Simulation summary

At the r²SCAN level, the Mg-Y-Ag compound MgY2Ag (P4/mmm) shows a cell length a of 3.718 angstrom, a cell length c of 7.413 angstrom, a ρ_calc of 5.022 g cm⁻³ and a mean NN distance of 3.186 angstrom.

According to HISS+SOC, thallium cadmium rhodium chloride (TlCdRhCl6) (P312) (ε_biax = -1% in the (10-10) plane) has a computed E_g^dir of 3.987 eV, a strain energy per atom of 0.561 meV per atom and a mean biaxial stress (tension positive) of -0.314 GPa.

At the r²SCAN level, lead cadmium tin sulfide (Pb2CdSn2S5) (R-3m) (ε_biax = -0.75% in the (0001) plane) shows a strain energy per atom of 0.801 meV per atom and a mean biaxial stress (tension positive) of -0.702 GPa.

At the PBEsol level, Ti2Ru3Al (P4/mmm) (+2.4% biaxial strain in the (001) plane) shows a min. optical phonon freq. at Γ (imag. as negative) of 107.1 cm⁻¹.

According to r²SCAN, the Y-Pt-Zn compound Y2PtZn (P4/mmm) has a ρ_calc of 8.339 g cm⁻³, a mean NN distance of 3.031 angstrom, a cell length a of 3.529 angstrom, a cell length c of 7.007 angstrom and an average of the 8 shortest interatomic distances from the Pt site of 3.013 angstrom.

According to PBEsol, the Mg-La-Al compound MgLaAl2 (P4/mmm) has a min. optical phonon freq. at Γ (imag. as negative) of 108.7 cm⁻¹.

At the PBEsol level, Ag2CuRu (P4mm) shows a ρ_calc of 10.92 g cm⁻³, a mean NN distance of 2.638 angstrom, a cell length a of 2.693 angstrom, a cell length c of 7.980 angstrom and an average of the 14 shortest interatomic distances from the Ru site of 2.853 angstrom.

At the PBEsol+D3(BJ) level, Ag2ZnSiS4 (Pc) shows a formation energy of -0.62 eV per atom.

At the PBEsol level, ordered Hf0.5Zr0.5O2 (P-4m2) (at p = 10 GPa) (remark: doubtful: two programs disagree under PBEsol) shows an orientation-averaged phonon thermal conductivity at 300 K of 8.292 W/mK, a phonon thermal conductivity perpendicular to the c-axis at 300 K of 9.150 W/mK and an isotropic average of the lattice thermal conductivity tensor at 300 K in the absence of isotopic disorder of 8.316 W/mK.

At the r²SCAN level, ordered AuAlSe0.5S1.5 (P1) shows a volume per atom of 19.6 Å³ per atom.

At the HISS+SOC level, the Sr-Pd-Cu compound SrPdCu4 (P-6m2) shows a volume per atom of 16.9 Å³ per atom.

At the TASK level, Li2SrPbAs2 (P-3m1) shows a hole effective mass (harmonic mean over directions) of 0.285 m₀ and a median optical transition energy of 3.280 eV.

At the LDA level, potassium indium germanide (KInGe) (P-6m2) shows an average DOS within approximately ±0.2 eV of the Fermi level of 0.105 states/eV per atom.

According to PBEsol, Ba4AsCl5 (Immm) (remark: without LO-TO splitting) has a maximum zone-center phonon frequency (no LO-TO splitting) of 185 cm⁻¹.

According to PBEsol, the La-Au-Cu-Ga compound LaAuCuGa (R3m) has a mean ρ_0 × λ over crystal directions of 13.28 10⁻¹⁶ Ω m², a (ρλ)_ab of 10.67 10⁻¹⁶ Ω m², a c-axis resistivity scaling figure of merit (ρ_0λ) of 26.00 10⁻¹⁶ Ω m², an isotropic Poisson ratio (VRH) of 0.361, a longitudinal wave speed c_L in a polycrystal of 3.581 km/s and a shear sound speed (polycrystalline) of 1.671 km/s.

According to revTPSS, the Cu-Al compound CuAl (Pmma) has a computed band-gap energy of 0.00 eV. Measurements on CuAl (body-centered orthorhombic) find a band gap of 0 eV (metallic, no gap).